Ca2Y3NpN6 [C2/m] was studied in r2SCAN, where its shortest Np–N bond length equals 2.18 Å, its shortest Y–N bond length equals 2.37 Å and its shortest Ca–N bond length equals 2.51 Å. Within r2SCAN+rVV10, InSnBi2 [Fm-3m] is found to have a shortest In–Bi bond length of 3.34 Å and a shortest Sn–Bi bond length of 3.34 Å.